Computed values

[r2SCAN+rVV10] 1,5-cyclooctadiene adsorbed on hydroxylated α-Al2O3(0001), with 15.3 bridging OH per nm², 0.73 intact molecules per nm²: total Bader charge summed over the adsorbate atoms, net of nuclear charge = 0.03 e, vacuum level shift upon adsorption = 0.35 eV
[PBEsol on r2SCAN+rVV10 geometries] a free-standing (100) film of 6 cation layers cut from polar orthorhombic (Pca21) ZrO2, polar axis c, 1×2 cell, bare, doped with 2 Y for Zr and 1 O vacancy per 51 Å² cell, dopants in the outermost cation layer (remark: not checked against measurements; the doped film is only metastable): energy to dissolve bixbyite Y2O3 in the host and precipitate monoclinic ZrO2 = 0.165 eV per Y, Δ(E_vac,near − E_vac,far) on doping (faces near to and far from the dopants) = -0.90 eV
[r2SCAN+rVV10] clean (110) facet of W, H2O adsorbed on a full inhibitor layer of butylphosphonic acid (bound by BuPO3H2 → PC4H10O3* + ½ H2; 5.4 per nm²), in-plane cell area 1.48 nm²: difference in cell dipole moment, after minus before adsorption (positive if its positive end points outward) = -0.04 e Å, work-function shift on adsorption = 0.04 eV, shift in the adsorption energy due to zero-point vibrations = 0.12 eV, ΔS_ads^harm at 250 °C, 1 bar = -176 J/(mol K)
[PBEsol on r2SCAN geometries] CuAl2 (I4/mcm), Ag on Cu's site, rich limits set by the pure elements or spontaneous vacancies, ignoring other compounds (remark: not checked against measurements): solution energy of Ag under Cu-rich conditions, relative to bulk Ag = 0.73 eV, solution energy of Ag under Al-rich conditions, relative to bulk Ag = 0.21 eV
[transition-state theory on rev-vdW-DF2//r2SCAN+rVV10] non-crystalline SiO2 with 4.1 surface OH groups per square nanometer, reaction OH* + FC6H4NH2 → C6H5FN* + H2O, 10 Pa gas pressure, 1.45 nm² cell (remark: this method missed its lab check on sticking probabilities; one patch of a glass that a learned potential made; the slab has a lower form): log10 of the site-normalized net reaction rate in s⁻¹ at 150 °C, with competing channels neglected = -7.4, log10 of the site-normalized net reaction rate in s⁻¹ at 250 °C, with competing channels neglected = -6.3, log10 of the site-normalized net reaction rate in s⁻¹ at 350 °C, with competing channels neglected = -5.5, log10 of the site-normalized net reaction rate in s⁻¹ at 450 °C, with competing channels neglected = -4.9
[DFT (r2SCAN)] H interstitial in amorphous In-Zn-O (In:Zn = 1:5), q = +1, O–H group with O–Zn = 1.97, 2.01, 2.06 Å and H···O = 1.57 Å to the next O (remark: a learned potential made the glass; this method's wavenumbers just missed their lab check): O-H stretching frequency in the harmonic approximation = 2872 cm-1, O–H bond length = 1.006 angstrom, QB(H) = 0.61 e
[r2SCAN ΔSCF on r2SCAN+rVV10 geometries] bare Ru(0001), O atom (bonded to 3 Ru of the surface) of reacted N2O (split into N2 (on Ru) and O (on Ru)), coverage 0.99 per nm² (remark: other products may be lower): Fermi-referenced O 1s XPS binding energy calibrated to a single measured peak = 530.34 eV
[optB88-vdW//rev-vdW-DF2] ligand detachment step on Mo(110) (Mo((CH3)3CN)(N(CH3)2)* → (CH3)3CN* + Mo(N(CH3)2)*) (remark: the same calculation in rev-vdW-DF2 missed its lab check; no saddle was found on the path): energy barrier of the proposed pathway from the adsorbed reactant = 0.11 eV
[r2SCAN+rVV10] trisilylamine adsorbed on bare C54-TiSi2(001), 0.64 intact molecules per nm² (remark: the thin slab distorts; the surface is metastable, as it has a lower form; at best metastable, as a reacted form is lower in r2SCAN+rVV10; a bond of the surface opens): substrate deformation energy E_def,sub = 0.45 eV, adsorbate contribution to the deformation energy = 2.44 eV, interaction energy of the deformed adsorbate and surface = -4.62 eV, nonlocal vdW term of the adsorption energy = -0.52 eV
[DFT (PBEsol)] AlN(10-10) with NH2 and H coadsorbed one per site on all first-layer Al and N atoms respectively, band of the umbrella of CH3 bonded to N (3 modes per cell) at the reacting site after the step N-H* + Hf(NEtMe)4 → N-Hf(NEtMe)3* + HNEtMe, 0.9 nm² per periodic cell (remark: not checked against measurements; the product may have lower forms): infrared band strength per cell for out-of-plane polarisation = 0.6 km/mol
[r2SCAN+rVV10] m-Hf0.5Zr0.5O2 (100) slab in vacuum (P21/c, 12 cation layers), Hf and Zr alternating from plane to plane, clean and uncapped (remark: not checked against measurements): avg. bond length of surface O (CN = 2) = 1.97 angstrom, average q_Bader of surface O bound to 2 cations = -1.21 e, avg. bond length of surface O (CN = 4) = 2.24 angstrom, average q_Bader of surface O bound to 4 cations = -1.38 e
[r2SCAN+rVV10] a shorted capacitor of wurtzite Al0.67Sc0.33N (0001) on Pt(111) and under Ti-ended TiN(111), 8 cation planes thick, ordered alloy with zigzag chains of the rarer cation, fcc Pt and rock-salt TiN strained to fit the film, abrupt single-domain model, polarized toward the top interface, planes counted from the interface that the polarization points away from (remark: not checked against measurements; the top electrode is strained by up to 5.6%): LDOS at EF (cation plane 1) = 0.022 per eV per cation, LDOS at EF (cation plane 2) = 0.0038 per eV per cation, LDOS at EF (cation plane 3) = 0.00041 per eV per cation, LDOS at EF (cation plane 4) = 0.00011 per eV per cation, LDOS at EF (cation plane 5) = 0.00031 per eV per cation, LDOS at EF (cation plane 6) = 0.0014 per eV per cation
[rev-vdW-DF2 with HSE06 band edges] zincblende GaP (F-43m, no. 216), substitutional boron on the phosphorus site (BP), chemical potentials referenced to the elemental phases (remark: not checked against measurements): formation energy (EF = Eg/2) = 2.00 eV, thermodynamically stable charge state at EF = E_VBM + Eg/2 = -2 e
[transition-state theory on r2SCAN+rVV10] monoclinic HfO2(-111) with hydroxyl coverages of 2.3 OH/nm² (terminal) and 2.3 OH/nm² (bridging), reaction O-H* + O-Hf(NEtMe)3* → (O)2Hf(NEtMe)2* + HNEtMe (later ligand exchange; following O-H* + Hf(NEtMe)4 → O-Hf(NEtMe)3* + HNEtMe; the grafted Hf is bonded to two O of the surface), in-plane supercell area 1.31 nm² (remark: this method missed its lab check on barriers; a higher saddle may lie on the way; the products lie above the transition state): log₁₀ of the first-order rate constant for barrier crossing at 100 °C, in s⁻¹ = -0.7, log₁₀ of the first-order rate constant for barrier crossing at 200 °C, in s⁻¹ = 2.3, log₁₀ of the first-order rate constant for barrier crossing at 300 °C, in s⁻¹ = 4.3, log₁₀ of the first-order rate constant for barrier crossing at 400 °C, in s⁻¹ = 5.7
[RPBE ΔSCF on r2SCAN+rVV10 geometries] (111) surface of iridium with 25% of its fcc hollows occupied by oxygen in a 2×2 superstructure, surface Ir atom (bonded to 9 Ir, and to C of the adsorbate; 1.1 Å below the adsorbate-free surface's top heavy atom) beside intact adsorbed Ru(EtCp)2, adsorbed at a surface density of 0.98 × 10¹⁴ per cm² (remark: its lab check passed, but had no case like this; partly dissociated, with a bond stretched by over 18%): Fermi-referenced Ir 4f7/2 XPS binding energy calibrated to a single measured peak = 60.49 eV, ΔBE(Ir 4f7/2) vs. the substrate peak = -0.32 eV
[DFT (PBEsol)] ZrB2 (P6/mmm), AlB2-type structure, in shear on (11-22) along [-1-123], other stresses relaxed: true shear stress τ at γ = 21% = 35.4 GPa, true shear stress τ at γ = 24.5% = 39.0 GPa, true shear stress τ at γ = 28% = 41.5 GPa, true shear stress τ at γ = 31.5% = 42.4 GPa, true shear stress τ at γ = 35% = 42.6 GPa, true shear stress τ at γ = 38.5% = 42.1 GPa
[ωB97M-V/SMD//B3LYP-D4 with 12 explicit outer waters plus a DLPNO-CCSD(T) correction found without them] displacement of 2 H2O from [Zn(H2O)6]²⁺(aq) by C2H4NO2⁻(aq) to form [Zn(C2H4NO2)(H2O)4]⁺(aq), ligand, in any protonation state: glycinate (remark: the same calculation in ωB97M-V/SMD missed its lab check; the method's mean absolute error on like measurements is 2.3 log units): binding constant expressed as log10 K at 25 °C = 8.6
[HSE06 (partly with r2SCAN force constants) + T-matrix and Boltzmann transport] 4H-CSi, substitutional chromium on the silicon site (CrSi), 4H, Si(h) site, neutral charge state, 2 unpaired electrons, defect concentration 1×10²⁰ cm⁻³, directionally averaged (remark: the same calculation in r2SCAN missed its lab check; leaves out scattering by the defect's spin or reorientation; from a small supercell, whose images affect the defect strongly): phonon thermal conductivity degradation (T = 300 K) = 44 %, additional thermal resistivity at 300 K = 1.7 m K/kW
[DFT (r2SCAN)] amorphous indium gallium zinc oxide with an atomic ratio of In:Ga:Zn = 2:2:1, interstitial H (charge -1; with two electrons trapped on metals) (remark: not checked against measurements; a learned potential made the glass; without the cell's charged background, about 0.2 eV higher per unit of positive charge; with the core hole its sign may differ; some sites may ionize in a larger cell; some sites aren't minima in HSE06; some sites include a lasting rearrangement of the glass; most sites are probably less stable than at charge +1): initial-state O 1s core-level shift (CLS) in binding energy versus the same atoms in the pristine host, averaged first over non-OH O within a 4 Å radius of the defect and then over 32 defect sites = -0.05 eV, O 1s core-level shift ΔEB in the initial-state approximation, averaged over O within 4 Å of the defect excluding hydroxyl groups and referenced to those atoms without the defect (lowest value among 32 sites) = -0.30 eV, highest of 32 per-site averages of the initial-state O 1s XPS binding energy shift for non-hydroxyl oxygen within 4 Å of the defect, with respect to the same atoms in its absence = 0.17 eV
[HSE06 on r2SCAN geometries] amorphous InGaZnO4, O atom (bonded to 1 In, 1 Ga and 2 Zn; 3.44 Å from the defect) at an O vacancy (charge 0; the missing O was bonded to 3 In and 1 Ga; nearest metals In at 1.8 Å, In at 2.0 Å, In at 2.2 Å, Ga at 2.4 Å and Ga at 3.3 Å) (remark: such values missed their lab check; a learned potential made the glass): electric quadrupole coupling constant C_Q of the O-17 nucleus = -0.35 MHz
[ωB97M-V/SMD//B3LYP-D4] second transition state in the aqueous cleavage of the Si-O bond of Si(CH3)3-OSi(CH3)3 by OH⁻, 3 further explicit waters, etchant at 1 mol/L, associative path; at this point: Si-O breaks: Wiberg bond order (WBO) of the silicon–oxygen bond to the leaving group = 0.24, intrinsic atomic orbital partial charge on the central silicon atom = 1.52 e, IAO partial charge of the leaving oxygen atom = -0.99 e
[r2SCAN+rVV10] clean GaAs(001)-c(4×4)β surface, neutral Si atom on Ga's site, in-plane supercell area 1.28 nm²: average bond length between Si in the third atomic layer and its host neighbors = 2.38 angstrom, mean length of the Si atom's bonds to the host (in the fifth atomic layer) = 2.39 Å, mean length of the Si atom's bonds to the host (in the seventh atomic layer) = 2.38 Å, mean length of the Si atom's bonds to the host (in the ninth atomic layer) = 2.39 Å
[DFT (LDA)] anatase-type TiO2 containing 1 interstitial Li and 1 Ti-site Ga for every 16 formula units, minimum-energy configuration among those examined, symmetry C2, at zero applied stress, ideal anatase axes ordered a ≤ b (remark: not checked against measurements): lattice parameter a = 3.755 angstrom, unit-cell dimension b = 3.755 angstrom, unit-cell edge length c = 9.448 angstrom, V per formula unit = 33.30 Å^3
[DFT (r2SCAN)] wurtzite AlN with O on 6.25% of the anion sites and compensating vacancies on 2.08% of the cation sites, (0001) film at 0% biaxial strain, Al47N45O3 cell, single domain (remark: not checked against measurements): second-order elastic constant C11 = 389 GPa, second-order elastic constant C12 = 132 GPa, second-order elastic constant C13 = 103 GPa, second-order elastic constant C33 = 365 GPa, second-order elastic constant C44 = 118 GPa